First-principles data

We ran r2SCAN on r2SCAN+rVV10 geometries on a surface Ge atom (bonded to H and 3 Ge; level with the surface's top heavy atom; one of 9 alike) of Ge(111), with one H on each top Ge atom and found that its ground-state q_Bader(Ge) is 0.29 e and its Ge Bader charge (core-hole state, incl. hole charge) is 0.00 e.